First-principles data

Sc3ZnO [P63/m] by MACE-MPA-0 (machine-learned potential) (remark: without LO-TO splitting) -> maximum zone-center phonon frequency (no LO-TO splitting) 572 1/cm
Se5SnZn4 [Imm2], biaxial ε∥ = +0.5%, (001) plane by r²SCAN (remark: without LO-TO splitting) -> maximum zone-center phonon frequency (no LO-TO splitting) 222 1/cm